oxygen interstitial close to the amorphous ZrO2/amorphous Al2O3 interface, 0.2 Å into the amorphous Al2O3 from interface 2, bonded to 1 Al + 1 O + 2 Zr at charge 0, bonded to 2 Al + 1 Zr at charge -2 / HISS (remark: one site in one model; shallow levels aren't counted; the defect moves or rebonds away from this site; its depth differs with its charge) / lowest-formation-energy charge state with the Fermi level at the valence band edge of amorphous ZrO2: 0.00 e / stable charge state at the CBM of amorphous ZrO2: -2 e